{"formula": "tetragonal Sr₂ZrTiO₆", "sg": "P4/mcc", "case": "+1% isotropic strain within the (001) plane", "xc": "DFT (PBEsol)", "strain-induced change in total energy [meV atom⁻¹]": 2.199, "mean in-plane stress σ_∥ (positive = tensile) [GPa]": 2.983}